Calculated properties

wurtzite ZnO [P63mc], (11-20) surface, 6.6 Å film | HSE06@PBE | E_vac − E_VBM: 7.6 eV; vs lab value: ZnO (P63mc): ionisation energy 7.92 eV
In4Y2ScAlN8 [P3m1] | GGA-PBEsol | calculated electronic band gap: 0.8 eV
Sc2GaBAl4N8 [I-4m2] | GGA-PBEsol | average electron effective mass: 0.58 m_0
In2GaAsSb2 [P3m1] | PET-OMat-S (machine-learned potential) | mean atomic volume: 32 Å3/atom
face-centered cubic Li | r²SCAN | Poisson's ratio νH in the Hill approximation: 0.319; vs lab value: Li (phase not stated): Poisson's ratio 0.359 (83 K)
NiGa2Se4 [I-42m], (101) surface plane, 14.8 Å film | GGA-PBE | mean NN distance: 2.382 angstrom | extent of the slab's atomic coordinates along the surface normal: 13.91 angstrom | shortest nearest-neighbor distance: 2.307 angstrom
Si2GeC [P-4m2] | DFT-LDA (remark: doubtful: it includes the strain energy of another functional's geometry) | alloy formation enthalpy from the F-43m parent compounds SiC and SiGe: 413.5 meV/atom
ordered AlP0.5As0.5 [P3m1], (11-20) surface plane, 9.9 Å film | HSE | E_vac − E_VBM: 6.0 eV